At the rev-vdW-DF2 level, the RuAl(100) surface reaction Al(CH3)2Cl* → Al(CH3)2* + Cl* (Al-terminated slab, 14.9 at./nm² of preadsorbed Al) (cell cross-section 1.07 nm^2) (remark: this method missed its lab check on clean surfaces' barriers; the layer is metastable) shows an activation barrier from the adsorbed reactant of 0.28 eV, an energy of the transition state relative to the gas-phase reactant of -0.92 eV and an energy of the transition state less that on the clean surface, both relative to the gas of 0.32 eV.
According to rev-vdW-DF2, the reaction NH3* → NH2* + H* on Ru(0001) precovered with 11.8 F per nm² (1.02 nm² cell) (remark: this method missed its lab check on clean surfaces' barriers; the barrier may be too high, as the path starts above the reactants' lowest state) has an activation barrier from the adsorbed reactant of 2.52 eV, a reverse activation barrier from the separately adsorbed products of 0.86 eV, an energy of the transition state relative to the gas-phase reactant of 0.36 eV and an energy of the transition state less that on the clean surface, both relative to the gas of 0.33 eV.
At the RPBE//rev-vdW-DF2 level, the reaction MoCp(CO)2(NO)* → Mo(cyclo[CCHCHCHCH])(CO)2(NO)* + H* on Mo(111) (remark: an adsorbate's ring lies on the surface, and has nearly left its metal; the barrier may be too low, as DFT didn't follow the whole path; it probably has a faster way to split) shows an activation barrier from the adsorbed reactant of 0.99 eV.
At the r²SCAN+rVV10//rev-vdW-DF2 level, the reaction Rh(CH2CHCHCH2)(Cp)* → Rh(cyclo[CCHCHCHCH])(CH2CHCHCH2)* + H* on Rh(211) precovered with 7.3 CO per nm² (cell cross-section 1.78 nm^2) (remark: the same calculation in rev-vdW-DF2 missed its lab check on clean surfaces' barriers; the slab's lower magnetic state isn't used) shows an activation barrier from the adsorbed reactant of 1.31 eV and an energy of the transition state relative to the gas-phase reactant of -2.31 eV.
At the r²SCAN+rVV10//rev-vdW-DF2 level, the transfer of one hydrogen atom from CH3CH(CH3)OH* to the surface, leaving CH3CH(CH2)OH*, on Ir(111) initially covered with 1.9 EtCp groups/nm² (cell cross-section 1.61 nm^2) (remark: the same calculation in rev-vdW-DF2 missed its lab check on clean surfaces' barriers) shows an activation barrier from the adsorbed reactant of 0.77 eV.